Simulation summary

Within r²SCAN, Fe₈HfMg₃ (space group No. 160) is found to have a Hf-site Vzz of -0.87 ×10²¹ V/m², an EFG asymmetry parameter η at the Hf site of 0.00, a magnitude of the Hf quadrupole coupling constant of 71.0 MHz and a highest-frequency Hf NQR line of 15.2 MHz.